Computed values

When tetragonal K2ZnGeO4 in I-4 (constrained to the K2CdGeO4 lattice) is calculated with BEEF-vdW, the calculated lowest direct band-gap energy E_dir is 2.636 eV.